Simulation summary

Calculations on the (100) face of PtNi8 in I4/mmm (15.0 Å film) with DFT-r2SCAN yield a surface energy γ of 2.4 J/m^2. With DFT-PBEsol, we obtain for B2AsP in P-4m2 a D_calc of 4.218 g/cm^3, a mean NN distance of 1.995 Å, a mean interatomic distance between phosphorus and its 4 nearest neighbouring atoms of 1.977 Å and a mean interatomic distance between arsenic and its 4 nearest neighbouring atoms of 2.049 Å. Calculations on a two-dimensional (2D) nanosheet of ordered As2S1.5Te1.5 in Cm (1 layer) with DFT (LDA) (remark: doubtful) yield a conduction band minimum below the vacuum level of 5.1 eV. Calculations on Ni8SnAs2 in P-1 with HSE12s yield a computed energy band gap of 0.0 eV. With r2SCAN+SOC, we obtain for a La dopant on a W site (LaW) in WAl5 in P6_322 (1 in 8) an average DOS within approximately ±0.4 eV of the Fermi level of 0.285 states/eV per atom. With DFT-PBEsol, we obtain for Ru2CuAl3 in P4/mmm (remark: doubtful: the average over energy may be far from the value at the Fermi level itself, and can even change the other way) an average DOS within approximately ±0.4 eV of the Fermi level of 0.406 states/eV per atom. Calculations on neutral N at an interstitial site (N_{i}) in Ca3AsP2 in P-62m (36-atom cell, from the pure elements) with optPBE-vdW (remark: doubtful: it includes the strain energy of another functional's geometry) yield a formation energy E_f of 0.3 eV. With DFT-r2SCAN, we obtain for a Mg dopant on an Ag site (MgAg) (next to 9 Ag and 3 Ru) in RuCoAg2 in P-3m1 (6.25% Mg) an average DOS within approximately ±0.4 eV of the Fermi level of 0.672 states/eV per atom, a spin polarization near the Fermi level of -36.66 %, a total spin moment per cell of 25.79 Bohr magnetons and a highest spin magnetic moment among all atomic sites of 2.032 Bohr magnetons. Calculations on Rh substituting for V in VPd3 in Pm-3m (1 in 8) with SOGGA yield an average DOS within approximately ±0.4 eV of the Fermi level of 1.095 states/eV per atom, a spin polarization near the Fermi level of 42.43 % and a highest spin magnetic moment among all atomic sites of 1.247 Bohr magnetons. With DFT (LDA), we obtain for a neutral Hf-on-Sb antisite in HfRuSb in F-43m (24-atom cell, from the pure elements) (remark: doubtful: it includes the strain energy of another functional's geometry) a formation energy E_f of 0.1 eV. With r2SCAN+D3(BJ), we obtain for the (001) face of Ti3Nb2 in I4/mmm (14.5 Å film) a computed energy band gap of 0.0 eV. With DFT-PBEsol, we obtain for the (001) face of TiNiSi-type YPdAl (7.7 Å film) an E_vac − EF of 3.3 eV. With DFT-r2SCAN, we obtain for a Ta dopant on a Hf site (TaHf) in a sheet of HfTiS2Se2 (1 in 6) a lattice parameter a of 3.588 Å, a b lattice parameter of 6.212 Å, a z_max − z_min of the atomic positions of 3.021 Å, an average bond length at the dopant site (6 nearest neighbors) of 2.520 Å and a per-atom area change ΔA/A0 of -1.179 %. With r2SCAN+D3(BJ), we obtain for a two-dimensional (2D) nanosheet of ZrSSe in Pmn2_1 (3 layers) a cleavage energy Ecl of 0.3 J/m^2. Calculations on Mg2Zn2CdSe4Te in Cm with DFT-PBEsol yield a harmonic mean of the directional hole effective masses of 0.410 mₑ and an enthalpy of mixing ΔH_mix from the R3m end members Mg2Zn3Se4Te and Mg2Cd3Se4Te of 4.131 meV/atom. With WC, we obtain for MgZn3S2TeSe in Pm a me* of 0.16 mₑ. With r2SCAN+rVV10, we obtain for the neutral La vacancy (VLa) in LaCo2BP in I4mm (25-atom cell) an average DOS within approximately ±0.4 eV of the Fermi level of 0.535 states/eV per atom. Calculations on the neutral Mg vacancy (VMg) (13-fold site) in Mg6CuGa2 in P-62m (27-atom cell) with HISS yield an average DOS within approximately ±0.4 eV of the Fermi level of 0.293 states/eV per atom. Calculations on a Cu dopant on a Co site (CuCo) in natrochalcite-type NaH3Co2Mo2O10 (1 in 4) with optPBE-vdW (remark: doubtful: it includes the strain energy of another functional's geometry) yield a substitution energy of 0.4 eV. Calculations on a (010) film of Hf2CuGe (about 8 Å thick (on the ordered crystal's own axes), with Au for the outermost Cu) with DFT-PBEsol yield a mean NN distance of 2.569 Å, a z_max − z_min of the atomic positions of 6.074 Å and a substituent–host nearest-neighbor distance in the film of 2.735 Å. Calculations on a neutral Ag-on-Rb antisite in RbAg3Se2 in C2/m (36-atom cell) with DFT-PBEsol yield an average DOS within approximately ±0.4 eV of the Fermi level of 0.120 states/eV per atom. Calculations on silver(I) chloride (AgCl) in R3m with DFT-r2SCAN yield a ΔEf of -0.6 eV/atom. In the lab, AgCl (cubic, Fm-3m) shows a formation enthalpy of -127 kJ/mol (298 K). With DFT-HSE06, we obtain for a neutral Pt antisite on the Zn site (PtZn) in YPt2Zn in P4/mmm (32-atom cell) an average DOS within approximately ±0.4 eV of the Fermi level of 0.196 states/eV per atom. With r2SCANh, we obtain for Zn3NiO4 in Cmmm (remark: not the ground state) an atomic volume of 9 A^3/atom.